Calculated properties

C4H7BrINTe2 [Cc], at 6 GPa / HSE / calculated E_gap: 2.10 eV
Mg2CdZnS4 [P1] / r2SCAN0 / calculated E_gap: 4.23 eV
TaCu2 [Fd-3m], ε_biax = +1.6% in the (110) plane, all other strains zero / OFR2 / calculated E_gap: 0.00 eV
Mg4BiSe2Cl [I4/mmm] / DD-RSH-CAM / calculated E_gap: 1.42 eV
In5GaAs6 [P3m1] / HSE06+D3(BJ) / calculated E_gap: 0.34 eV
Cd6HgS3Te4 [R3m] / HSE / calculated E_gap: 0.50 eV
GdSc2ZnN [P4/mmm] / PBEsol+U+D3(BJ) / calculated E_gap: 0.00 eV
W2MoS2Se2Te2 [P3m1], under biaxial strain of -1.5% in the (0001) plane / HLE17 / calculated E_gap: 0.00 eV
Ag2CdSiS2Se2 [C2], ε = +1.6% along [010], all other strain components zero / B3LYP / calculated E_gap: 1.97 eV
Ag3Mn3VTe8 [R-3m] / HSE / calculated E_gap: 0.00 eV
CdTiN2 [Pna21] / HSE / calculated E_gap: 3.07 eV
UCd2O5 [C2/c], under biaxial strain of +3% in the (001) plane / GGA-PBEsol / calculated E_gap: 1.95 eV
BaCaTi2O6 [Cm] / r²SCAN / calculated E_gap: 2.50 eV
xenon [Fm-3m], pressure: 4 GPa / GW (G₀W₀@HSE06) / calculated E_gap: 9.25 eV [observed: Xe (fcc, Fm-3m) at ambient pressure: band gap 9.3 eV]
ordered ZnSe0.5Te0.5 [P3m1] / MGGAC / calculated E_gap: 1.74 eV [observed: ZnSe0.5Te0.5 (alloy, F-43m): band gap 2.12 eV]
Cd5MgTe5S [Cm] / r2SCANh / calculated E_gap: 0.49 eV
Y3Ni2ZnAl3 [P-62m] / GGA-PBEsol / calculated E_gap: 0.00 eV
NbVIr10 [C2/m] / HISS / calculated E_gap: 0.00 eV
Ca4Bi4O8IBr3 [Cm], -1% biaxial strain in the (010) plane / HSE / calculated E_gap: 4.10 eV
C4H5F3O3 [P-1], pressure: 3 GPa / HSE06+D3 / calculated E_gap: 6.75 eV
HfTi2Pt4Sb4 [Ama2] / HSE / calculated E_gap: 1.35 eV
C3H3IO2 [Cmce], pressure: 1.5 GPa / r2SCAN+D3(BJ) / calculated E_gap: 2.61 eV
Y4In2O [P21/m], +1% biaxial strain in the (001) plane / SOGGA11 / calculated E_gap: 0.00 eV
HfTiNi2Si2 [R3m], under biaxial strain of -1.5% in the (0001) plane / DD-r2SCANH / calculated E_gap: 0.97 eV